Simulation summary

According to rev-vdW-DF2 with spin-orbit coupling, a 5-layer stack of MoS2 in AbA BcB CaC BcB CbC stacking (stacking sequence read from the bottom up, capital letters denote anions) (remark: not checked against measurements) has a site-averaged electrostatic potential difference φ_2 − φ_1 (layers indexed bottom to top) of -52.8 mV, a site-averaged electrostatic potential difference φ_3 − φ_2 (layers indexed bottom to top) of -61.3 mV, a site-averaged electrostatic potential difference φ_4 − φ_3 (layers indexed bottom to top) of 59.7 mV and a site-averaged electrostatic potential difference φ_5 − φ_4 (layers indexed bottom to top) of -9.0 mV.